Calculations on diffusion of the pair of substitutional S and a vacancy on Ru sites along the coincidence interface of RuAl(110) with Ti(0001) (surface cell ratio 10:18, misorientation 5.3°, Ti strain ε1 = -2.2%, ε2 = -4.2%) with PBEsol (remark: the same calculation in r2SCAN missed its lab check; an idealized interface; metastable, as the host can rebuild around the defect; the defect's lowest form includes an antisite, and might come apart) yield an E<sub>seg</sub> relative to the same defect in bulk RuAl (negative = bound) of -1.08 eV.